full-Heusler Co₂FeAl, Ag_Fe defect, 1 in 8
functional: PET-OMat-S (machine-learned potential)
energy of substitution: 1.9 eV

KLiCu₂Cl₄ in I222, no. 23
functional: hybrid DFT (HSE06)
calculated E_gap: 3.7 eV

Sr₂Rh₄CuSb₃ in C222, no. 21, Co_Rh defect (site 1 of 3), 1 in 12
functional: HISS
density of states N(E) averaged over approximately E_F ± 0.4 eV: 0.419 states/eV per atom
spin polarization near E_F: -3.49 %
total spin magnetic moment of the cell: 1.452 Bohr magnetons
largest on-site spin moment: 1.878 Bohr magnetons

Y2Zn4GaAl3 in P-4m2, neutral Y vacancy, 30-atom cell
functional: DFT (r2SCAN)
density of states N(E) averaged over approximately E_F ± 0.4 eV: 0.298 states/eV per atom